* Ta2 Te3, neutral tantalum vacancy (11-fold site) in a sheet, 30 atoms per supercell: hybrid DFT (HSE06) electronic density of states near the Fermi level (within about 0.4 eV) 0.270 states/eV per atom
* Ag1 Br3 Pb1 [Pm, monoclinic]: hybrid DFT (HSE06) calculated maximum bandgap in the neighbourhood of the Fermi energy 3.400 eV, calculated highest occupied to lowest unoccupied eigenvalue gap 3.400 eV